Calculated properties

| Formula | Space group | Method | Result |
|---|---|---|---|
| tetragonal SrAuZnSn2 intermetallic | I-4m2 | r²SCAN | number of electrons in occupied 5p states per Sn atom 3.5; band center ε_5p − EF of occupied Sn states -2.95 eV |
| C19H18OS | P-1 | r²SCAN+rVV10 | number of electrons in occupied 2p states per C atom 2.8; occupied C 2p band center relative to the valence band maximum -5.47 eV; number of electrons in occupied 1s states per H atom 0.7; occupied H 1s band center relative to the valence band maximum -6.15 eV; number of electrons in occupied 2p states per O atom 4.0; occupied O 2p band center relative to the valence band maximum -6.16 eV |
| monoclinic Ni5(Se2O5)2(HSeO3)2Cl4 | C2/c | r²SCAN+U | number of electrons in occupied 3d states per Ni atom 8.2; occupied Ni 3d band center relative to the valence band maximum -2.78 eV; number of electrons in occupied 1s states per H atom 0.3; occupied H 1s band center relative to the valence band maximum -7.08 eV; number of electrons in occupied 4p states per Se atom 2.1; occupied Se 4p band center relative to the valence band maximum -5.37 eV |
| monoclinic Au7In2SnSb2 (gold indium tin antimonide) | C2/m | r²SCAN | number of electrons in occupied 5d states per Au atom 9.7; band center ε_5d − EF of occupied Au states -4.75 eV; number of electrons in occupied 5s states per In atom 1.5; band center ε_5s − EF of occupied In states -5.45 eV; number of electrons in occupied 5p states per In atom 1.9; band center ε_5p − EF of occupied In states -3.38 eV |
| tetragonal ordered Zr0.5Ti1.5Ge | I4mm | r²SCAN | number of electrons in occupied 4d states per Zr atom 3.2; band center ε_4d − EF of occupied Zr states -1.89 eV; number of electrons in occupied 3d states per Ti atom 2.9; band center ε_3d − EF of occupied Ti states -1.47 eV; number of electrons in occupied 4s states per Ge atom 1.4; band center ε_4s − EF of occupied Ge states -8.99 eV |
| tetragonal LaOBr | P4/nmm | r²SCAN | number of electrons in occupied 4p states per Br atom 5.4; occupied Br 4p band center relative to the valence band maximum -1.42 eV |
| orthorhombic RbLiNpSe3 (rubidium lithium neptunium selenide) | Cmcm | r²SCAN+rVV10 | number of electrons in occupied 4p states per Rb atom 6.0; occupied Rb 4p band center relative to the valence band maximum -10.39 eV; number of electrons in occupied 6d states per Np atom 2.3; number of electrons in occupied 5f states per Np atom 3.9; occupied Np 5f band center relative to the valence band maximum -0.81 eV; number of electrons in occupied 4p states per Se atom 4.7 |
| tetragonal SrLaIn2 intermetallic | P4/mmm | r²SCAN | number of electrons in occupied 5p states per In atom 2.3; band center ε_5p − EF of occupied In states -1.34 eV |
| HfPt5Al | P4/mmm | r²SCAN | number of electrons in occupied 5d states per Hf atom 2.9; band center ε_5d − EF of occupied Hf states -3.54 eV; number of electrons in occupied 5d states per Pt atom 9.0; band center ε_5d − EF of occupied Pt states -3.32 eV; number of electrons in occupied 3p states per Al atom 2.3; band center ε_3p − EF of occupied Al states -3.84 eV |
| hexagonal NdAuSn intermetallic | P6_3/mmc | r²SCAN | number of electrons in occupied 5d states per Nd atom 2.1; band center ε_5d − EF of occupied Nd states -2.58 eV; number of electrons in occupied 5d states per Au atom 9.6; band center ε_5d − EF of occupied Au states -5.17 eV; number of electrons in occupied 5s states per Sn atom 1.4; band center ε_5s − EF of occupied Sn states -7.95 eV |
| MgAg3ZnGa | P21/m | r²SCAN | number of electrons in occupied 4p states per Ga atom 2.7; band center ε_4p − EF of occupied Ga states -3.72 eV |
| Rb2Cu3InF12 | C2/m | r²SCAN | number of electrons in occupied 4p states per Rb atom 6.0; band center ε_4p − EF of occupied Rb states -9.75 eV; number of electrons in occupied 3d states per Cu atom 8.9; band center ε_3d − EF of occupied Cu states -3.30 eV; number of electrons in occupied 5s states per In atom 0.4; band center ε_5s − EF of occupied In states -6.81 eV |